First-principles data

With LAK on r2SCAN geometries, we obtain for an O atom (bonded to 1 In, 1 Ga and 1 Zn; 2.67 Å from the defect) at interstitial H (charge +1; as a hydroxyl; nearest metals Ga at 2.6 Å, In at 2.7 Å, In at 2.7 Å, Ga at 3.0 Å and Zn at 3.4 Å) in glassy InGaZnO4 (remark: such values missed their lab check; a learned potential made the glass; includes a lasting rearrangement of the glass) a quadrupole coupling C_Q of ¹⁷O of 4.93 MHz.
Calculations on an O atom (bonded to 2 Ga and 1 Zn; 3.96 Å from the defect) at interstitial H (charge +1; as a hydroxyl; nearest metals Ga at 2.4 Å, Zn at 2.6 Å, Ga at 2.7 Å, Zn at 2.9 Å and Ga at 3.1 Å) in amorphous GaZnO_x (Ga/Zn = 1/1) with r2SCAN (remark: such values missed their lab check; a learned potential made the glass) yield a quadrupole coupling C_Q of ¹⁷O of 4.77 MHz and a field-gradient asymmetry η of 0.69.